First-principles data

PBEsol gives LuOs2Si2 (I4/mmm) a volume per atom of 16 Å³ per atom.